First-principles data

With r2SCAN+rVV10, we obtain for a surface Rh atom (bonded to 9 Rh, and to F of the adsorbate; level with the adsorbate-free surface's top heavy atom; one of 8 alike) beside reacted NF3 (split into N (on Rh) and 3 × F (on Rh)) on bare Rh(111) surface (coverage 1.01 × 10¹⁴ cm⁻²) (remark: other products may be lower) a lower end of the Rh–Rh bond-length range of 2.59 Å, a max. Rh-Rh bond distance of 2.74 Å and a distance from surface Rh to the bonded F atom of the adsorbate of 2.23 Å.